Crystal  Method  Remark  Activation energy from the adsorbed reactant [eV]
*Ti(CH3)Cl2 → *TiCl2 + *CH3 on the Al-terminated (110) facet of Al3Ti  RPBE//rev-vdW-DF2  -  0.44
reaction Ti(CH3CH(CH3)O)3(NH2)* → Ti(CH3CH(CH3)O)3* + NH2* on N/Ti-terminated TiN(100)  rev-vdW-DF2  this method missed its lab check  1.67